Within rev-vdW-DF2, SiI2N(CH3)2 on the Si-terminated ZrSi2(021) surface (axes c < a < b) (remark: some starts fell apart, so it may be short-lived) is found to have an intramolecular N–Si bond length of the adsorbed species of 1.91 Å and a maximum Si–I bond distance in the adsorbate of 2.86 Å.